Simulation summary

## the reaction Ru(acac)3* → Ru(CH3C(O)CHC(CH2)O)(acac)2* + H* on Ru(0001) precovered with 13.2 Al per nm², 1.59 nm² cell, acac: acetylacetonate
harmonic transition-state theory on r2SCAN+rVV10//rev-vdW-DF2 results
remark: the same calculation in rev-vdW-DF2 missed its lab check on clean surfaces' barriers; the surface itself rearranges; the search may have missed a lower arrangement of the layer; may be too fast, as any rise to the separated fragments isn't counted
log10 of the forward rate constant in s⁻¹ (200 °C): 7.5
log10 of the forward rate constant in s⁻¹ (300 °C): 8.5
log10 of the forward rate constant in s⁻¹ (400 °C): 9.1
log10 of the reaction probability per collision from the gas (300 °C): 0.0

## Ga3≡N• dangling bond near the HfO2/GaN(0001) interface, 1.2 Å into the GaN from interface 2, the N face, (000-1), of GaN against HfO2, total charge 0, reaction: N-H → bare N + H on a nearby anion
HISS + transition-state theory with a kT/h prefactor results
remark: one path at one site in one model; not checked against measurements
log10 of the zero-point-corrected forward rate per second (at 125 °C): -13.9
log10 of the zero-point-corrected forward rate per second (at 400 °C): -2.7
log10 of the zero-point-corrected reverse rate per second (at 125 °C): 6.8
log10 of the zero-point-corrected reverse rate per second (at 400 °C): 9.5